Calculated properties

Crystal  Symmetry  Method  Result
Y2Au3Si  Pmm2  r²SCAN  plasma frequency 4.67 eV; rms Fermi velocity ⟨v_F²⟩^(1/2) 6.62 ×10⁵ m/s; ρλ 15.6 ×10⁻¹⁶ Ω m²; min. plasma freq. 3.51 eV; Drude plasma energy (maximum over directions) 5.82 eV; ρλ product along the best axis 10.2 ×10⁻¹⁶ Ω m²
Mg₂Ti₂Ir₃  R3̄m  r²SCAN  avg. Bader vol. (Mg) 6.4 Å3; avg. Bader vol. (Ti) 9.7 Å3; avg. Bader vol. (Ir) 28.3 Å3
Mg₆Pd₂Sn  Immm  r²SCAN  Pd 4d electron count per atom (filled states) 9.7; occupied Pd 4d band centre relative to EF -3.44 eV; Sn 5s electron count per atom (filled states) 1.8; occupied Sn 5s band centre relative to EF -7.78 eV; Sn 5p electron count per atom (filled states) 4.1; occupied Sn 5p band centre relative to EF -2.93 eV
Rb₃Ca(AsO₄)₂  C2/m  r²SCAN  calculated lowest direct bandgap 1.44 eV
CoIr  P4/mmm  r²SCAN  avg. Bader vol. (Co) 9.5 Å3; avg. Bader vol. (Ir) 15.8 Å3
Ca₃MgAg₂  P4/mmm  r²SCAN  CIELAB lightness L* 82; a* value 5; CIE 1976 b* coordinate 1; C* value in CIELAB color space 5
MnCuZnGa  F4̄3m  r²SCAN  net magnetic moment μ 0.9 μB per atom
Ca₃Ag₂Au  P4/mmm  r²SCAN  absorptive part of the interband relative permittivity at 3 eV 4.3; absorptive part of the interband relative permittivity at 5 eV 3.5
MnFe₆Al₅  Cmmm  r²SCAN  ΔEf -0.1 eV per atom
RbLiPuCl₆  P3̄1c  r²SCAN+rVV10  effective density of states at the valence band edge at room temperature 4.9e+20 cm⁻³; ΔE to next VB (same spin) 0.00 eV; E_VBM − E_VBM(opposite spin) 0.76 eV
MgTa₂N₄  Cmcm  HSE  calculated lowest direct bandgap 1.86 eV; bandgap calculated with spin–orbit coupling (SOC) 1.29 eV; calculated minimum direct band gap with spin-orbit coupling 1.85 eV
K₆SrCl₈  Fm3̄m  r²SCAN+rVV10  electron effective mass m* 0.47 m₀